Compound, Symmetry, Functional, Mean bond length between the Pb site and its 4 nearest neighbours [angstrom]
Cu2HgPbS3Se, Cm, DFT-r2SCAN, 2.635
Pb4ZnSeTe4, Cm, DFT-PBEsol, 3.116
PbSi4C5, Cm, DFT-r2SCAN, 2.217